Computed values

formula; space group; case; expt.; functional; result
MnP-type PtGe; Pnma; (001) surface, 12.1 Å film; -; DFT (PBEsol); electronic DOS in a window of about ±0.2 eV centered on the Fermi energy 0.338 states/eV per atom
tetragonal CsRbSnI2Br4; I-4m2; -; -; revTPSS; V/N 40.1 Å³ per atom
B3 AlP(110) surface; -; film thickness 5.8 Å; -; DFT (PBE); EA 5.14 eV
rhombohedral Sc2O3; R-3c; -; Sc2O3 (C-type (bcc), Ia-3): formation enthalpy -1909 kJ/mol, or -3.957 eV/atom (298.15 K); DFT (PBE); E_f -3.53 eV per atom